Calculated properties

formula  space group  method  result
monoclinic F6 Fe1 Mg1  No. 14  r²SCAN+U  swelling on filling with Li 1.4 %; mean voltage on filling with Li 6.32 V; mean binding energy of Li in the voids 6.32 eV per atom; Li atoms taken up per formula unit 1; energy above rivals once filled with Li 40 meV per atom
MnTiF6  R-3  r²SCAN+U  swelling on filling with Li -0.4 %; mean voltage on filling with Li 2.47 V; mean binding energy of Li in the voids 2.47 eV per atom; Li atoms taken up per formula unit 1; energy above rivals once filled with Li 31 meV per atom
Cr2O3(AsO4)  P1  r²SCAN+U  swelling on filling with Li -7.3 %; mean voltage on filling with Li 3.58 V; mean binding energy of Li in the voids 3.58 eV per atom; Li atoms taken up per formula unit 1; energy above rivals once filled with Li 93 meV per atom
monoclinic FeNbO4  P2/c  r²SCAN+U  swelling on filling with Li 11.5 %; mean voltage on filling with Li 2.07 V; mean binding energy of Li in the voids 2.07 eV per atom; Li atoms taken up per formula unit 1; energy above rivals once filled with Li 58 meV per atom
CaNi4O8  R-3m  r²SCAN+U  swelling on filling with Li -2.8 %; mean voltage on filling with Li 3.38 V; mean binding energy of Li in the voids 3.38 eV per atom; Li atoms taken up per formula unit 2; energy above rivals once filled with Li 41 meV per atom
triclinic Cr2 O7 V1  No. 2  r²SCAN+U  swelling on filling with Li -3.7 %; mean voltage on filling with Li 3.25 V; mean binding energy of Li in the voids 3.25 eV per atom; Li atoms taken up per formula unit 1; energy above rivals once filled with Li 66 meV per atom
rhombohedral Cd1 Co3 Ni1 O8  No. 166  r²SCAN+U  swelling on filling with Li -4.1 %; mean voltage on filling with Li 4.16 V; mean binding energy of Li in the voids 4.16 eV per atom; Li atoms taken up per formula unit 1; energy above rivals once filled with Li 64 meV per atom
cubic F6 Sc1 V1  No. 225  r²SCAN+U  swelling on filling with Li -9.0 %; mean voltage on filling with Li 2.41 V; mean binding energy of Li in the voids 2.41 eV per atom; energy above rivals once filled with Li 34 meV per atom; mean voltage of filling it with Li 2.41 V